With SevenNet-l3i5 (machine-learned potential), we obtain for the (0001) surface of ilmenite-type MgSnO3 (R-3) (18.6 Å film) a surface energy of 0.84 J/m2.

With DFT (PBEsol), we obtain for a thin film exposing the (0001) face of Pb (about 12 Å thick, with Li for the outermost Pb) (remark: doubtful) a density of states within about 0.2 eV of the Fermi level of 0.632 states/eV per atom.

With MACE-MPA-0+D3(BJ) (machine-learned potential), we obtain for a nanosheet of ordered GaTe0.5Se0.5 (#156) (1 layer) a cleavage energy of 0.32 J/m2.

With rVV10, we obtain for a sheet of AuI (P42/ncm) (2 layers) an electron affinity of 3.49 eV.

With DFT (PBEsol), we obtain for CdHg5S6 (P31m) a volume of 25.4 Å³/atom.

With DFT (PBE), we obtain for a (010)-oriented surface of In3P2Sb (#44) (6.4 Å film) an ionization energy of 4.57 eV.

With DFT (PBEsol), we obtain for CrLi2F6 (#136) a net moment of 0.22 μB/atom.

Calculations on a nanosheet of TiSSe (#156) (5 layers) with PBE+D3(BJ) yield a cleavage energy of 0.56 J/m2.

Calculations on the (110) surface of Fe2CoAl (P4/mmm) (5.8 Å film) with BLYP (remark: doubtful: it includes the strain energy of another functional's geometry) yield a surface energy of 1.52 J/m2.

Calculations on a (010)-oriented surface of InPt4Sb (#12) (4.0 Å film) with DFT (PBEsol) yield a mean distance to the nearest neighbour of 2.547 Å and a shortest distance between two atoms of 2.517 Å.

Calculations on the (010) surface of Ta3CN2 (Amm2) (18.3 Å film) with DFT (PBEsol) yield a work function of 4.48 eV.

Calculations on N substituting for O (site 3 of 3) in Ge3SiO8 (Cmmm) (1 in 16) with HSE06@PBE yield a calculated widest gap near the Fermi level of 2.927 eV, a calculated gap between filled and empty levels of 2.927 eV, a net spin moment of the cell of 1 μB and a largest spin moment on one atom of 0.300 μB.

With DFT (PBEsol), we obtain for NbTi3C4 (#221) an elastic Debye temperature of 893.1 K.

With PET-OMat-S (machine-learned potential), we obtain for a (111)-oriented surface of Ag (7.2 Å film) a surface energy of 0.72 J/m2. When Ag (Fm-3m) is measured, the mean surface energy is 1.14 J/m² (crystal-vapour).

Calculations on CdBaO2 (#123) with PBE+D3(BJ) yield a shear modulus (Hill average) of 41.11 GPa, a Young's modulus (Hill average) of 106.0 GPa, an energy of mixing from BaO and CdO in the Fm-3m structure of 203.8 meV/atom, a Poisson's ratio (Hill average) of 0.289, a longitudinal speed of sound in a polycrystal of 4.637 km/s and a transverse speed of sound in a polycrystal of 2.524 km/s.

With MS2, we obtain for neutral interstitial sodium in ordered Cs0.5Na0.5HO (#6) (48-atom cell, from the pure elements) (remark: doubtful: it includes the strain energy of another functional's geometry) a defect formation energy of 0.40 eV.